DFT results

When Ga5AlN4P2 (P3m1, #156) is calculated with PET-MAD-S 1.6 (machine-learned potential), the lowest optical phonon frequency at Γ (imaginary shown as negative) is 56.97 cm^-1. When Ag2HgSnS2TeSe (P1) is calculated with MACE-MPA-0 (machine-learned potential), the volume per atom is 29 Å3/atom. When Sr2CdS3 (Immm, #71) is calculated with PBEsol, the me* is 0.25 mₑ. We ran r²SCAN on Mg2Zn2CdS5 (Cm, #8) and found that its volume per atom is 22 Å3/atom. We ran MACE-MPA-0 (machine-learned potential) on K2H6GeO6 (R-3) and found that its lowest optical phonon frequency at Γ (imaginary shown as negative) is 86.08 cm^-1. We ran PET-OMat-S (machine-learned potential) on VWCuPt (Pmmm, #47) and found that its volume per atom is 14 Å3/atom. We ran r²SCAN on Ca2Mg2PAsI2 (P2/m, #10) and found that its volume per atom is 28 Å3/atom. We ran r²SCAN0 on MgLi2SiTe4 (I-42m, #121) (+1% uniaxial strain along [100]) and found that its theoretical minimum direct energy gap is 3.128 eV.